FeZn6 (#12) was studied in r²SCAN, where its volume equals 14 Å³/atom. Within r²SCAN, Cd4S5Zn (#82) (temperature: 300, carriers: electrons, doping: 19) is found to have a mobility of electrons at 300 K by AMSET along the second-best axis of 270 cm²/(V s), a share of polar phonons in the pure crystal's scattering of electrons at 300 K of 93 %, a rate at which polar phonons scatter electrons in the pure crystal at 300 K of 35.2 per ps, a mobility with 10¹⁹ electrons per cm³ at 300 K by AMSET of 258 cm²/(V s), a conductivity with 10¹⁹ electrons per cm³ at 300 K by AMSET of 413 S/cm and a peak power factor with electrons at 300 K by AMSET along the best axis of 4.7 μW/(cm K²).